{"formula": "BiCdO₂Br", "sg": "Cmcm", "xc": "r2SCAN+rVV10", "volume per atom [Å^3/atom]": 18.9}
{"formula": "YPdGe2", "sg": "Cmcm", "xc": "r2SCAN", "volume per atom [Å^3/atom]": 19.4}
{"formula": "PtBr₂", "sg": "R3̄m", "xc": "r2SCAN+rVV10", "volume per atom [Å^3/atom]": 25.3}
{"formula": "La₂CrO₂Br₄", "sg": "P2₁", "xc": "r2SCAN+U", "volume per atom [Å^3/atom]": 24.6}
{"formula": "Co₂IrGa₂", "sg": "P4/mmm", "xc": "LDA", "volume per atom [Å^3/atom]": 11.9}
{"formula": "NaFe₄S₄", "sg": "P1", "xc": "r2SCAN+rVV10", "volume per atom [Å^3/atom]": 19.5}
{"formula": "Cs₂Tl₅Br₇", "sg": "R3̄m", "xc": "r2SCAN+rVV10", "volume per atom [Å^3/atom]": 33.2}
{"formula": "CsLuO₂", "sg": "I4̄2d", "xc": "r2SCAN", "volume per atom [Å^3/atom]": 22.7}